Cu2CdGeSe3Te [Cm] by GW (G₀W₀@r²SCAN) -> calculated lowest direct bandgap 0.306 eV
YGaN2 [P2/m] by r2SCAN meta-GGA -> calculated lowest direct bandgap 1.332 eV
Li2Ca2SbBi [P-6m2, No. 187] by HSE06 hybrid DFT -> calculated lowest direct bandgap 1.621 eV
Ga3NP2 [Imm2, No. 44] by HSE06 hybrid DFT -> calculated lowest direct bandgap 1.215 eV